Calculated properties

| Compound | Symmetry | System | Theory | Remark | Result |
|---|---|---|---|---|---|
| InGaZnO4 | P2/m | vacancy of Ga next to a vacancy of O, Ga and Zn ordered in rows, charge 0, spin 1/2, on the O site with 2 Ga and 2 Zn at a mean 1.99 Å, about C1 symmetry, nucleus: Zn with 4 O at 1.91 to 2.00 Å, 2.34 Å from the atom with the most spin | DFT-HSE06 | - | quadrupole coupling eQVzz/h of ⁶⁷Zn -14.4 MHz; field-gradient asymmetry η 0.54; net spin on the atom (in its Voronoi cell) 0.014 electrons; net s spin on the atom (in its PAW sphere) -0.006 electrons; net p spin on the atom (in its PAW sphere) -0.005 electrons; net d spin on the atom (in its PAW sphere) 0.025 electrons |
| wurtzite ZnO | P63mc | Si on Zn's site next to a vacancy of Zn, charge +1, spin 1/2, about C1 symmetry, nucleus: Zn with 4 O at 1.94 to 2.00 Å, 2.0 Å from the atom with the most spin, the lower in isotropic coupling's size of 2 such | r²SCAN on HSE06 geometries | - | quadrupole coupling eQVzz/h of ⁶⁷Zn 14.5 MHz; net spin on the atom (in its Voronoi cell) 0.010 electrons |
| Si2N2O | Cmc21 | Zn on Si's site, charge +1, spin 3/2, about C1 symmetry, nucleus: Zn with 1 O at 1.81 Å and 3 N at 1.92 to 1.97 Å, part of the defect, 1.97 Å from the atom with the most spin | PBEsol on HSE06 geometries | not fully relaxed | quadrupole coupling eQVzz/h of ⁶⁷Zn -16.4 MHz; net spin on the atom (in its Voronoi cell) 0.103 electrons |
| Si-I | - | zinc-tin pair (Zn(Si)–Sn(Si)), charge -1, spin 1/2, about C3v symmetry, nucleus: Zn with 3 Si at 2.33 to 2.34 Å and 1 Sn at 2.66 Å, part of the defect, 2.66 Å from the atom with the most spin | PBEsol on HSE06 geometries | - | quadrupole coupling eQVzz/h of ⁶⁷Zn 38.4 MHz; net spin on the atom (in its Voronoi cell) 0.122 electrons |
| cubic In₂O₃ | - | vacancy-zinc pair (V(In)–Zn(In)), charge -1, spin 1/2, on the In site with 6 O at a mean 2.18 Å and the In site with 6 O at a mean 2.19 Å, about C1 symmetry, nucleus: Zn with 5 O at 2.04 to 2.17 Å, part of the defect, 2.73 Å from the atom with the most spin | r²SCAN on HSE06 geometries | - | quadrupole coupling eQVzz/h of ⁶⁷Zn 16.6 MHz; net spin on the atom (in its Voronoi cell) 0.001 electrons |